PBEsol gives In₃Ru (P4₂/mnm, no. 136) (-1.5% biaxial strain in the (110) plane) a strain energy of 6.080 meV atom⁻¹ and an average in-plane stress (σxx + σyy)/2 (tensile > 0) of -2.831 GPa.

PBEsol gives sodium bismuth sulfide (I4₁/amd, no. 141) (+0.5% uniaxial strain along [110]) a strain energy of 0.120 meV atom⁻¹ and a tension-positive uniaxial stress of 0.359 GPa.